Formula & Space group & Method & Magnetic moment [μB/atom] \\
\hline
Be5O4Te & P-421m & r2SCAN & 0.0 \\